First-principles data

- Ca3VCAs2 (space group P-6m2), neutral V vacancy, 28-atom cell, from the pure elements: PBE E_f 0.7 eV
- Mo₂Ta₂S₅Te₃ (space group Cm), Br_{S} (site 3 of 5), 1 in 10: PBE+D3(BJ) substitution energy E_sub 0.1 eV